First-principles data

DFT (LDA) predicts that trigonal Hg3Zn5Te8 (#156) (remark: doubtful: it includes the strain energy of another functional's geometry) has a formation energy of -0.24 eV per atom. GFN1-xTB (tight binding) predicts that hexagonal TiMoSe4 (#187) (remark: doubtful: it relaxed to a cell whose proportions differ from the given one's by over 8%) has a volume of 19.8 Å³ per atom. DFT-PBE predicts that elpasolite Rb2KScF6 (Fm-3m) has a mean electron effective mass of 0.53 electron masses. DFT-PBE gives delta-TaN (#225) a bulk modulus of 330 GPa. When TaN (phase not stated) is measured, the bulk modulus is 288 GPa. DFT-PBEsol gives a 2D sheet of Mo2S3Se (remark: doubtful: the gap is so narrow that the bands may be crossed or inverted) a theoretical band gap of 0.08 eV. MACE-MPA-0 (machine-learned potential) predicts that tetragonal Co2Ir (#139) (remark: not the ground state) has a formation energy of 0.07 eV per atom. MACE-MPA-0 (machine-learned potential) predicts that tetragonal TaSbO5 (#107) (external pressure of 3 GPa) has a volume of 18.5 Å³ per atom. DFT (LDA) predicts that B1 SiC has a density of states within about 0.2 eV of the Fermi level of 0.153 states/eV per atom and a mean Fermi velocity of 5.110 10⁵ m/s.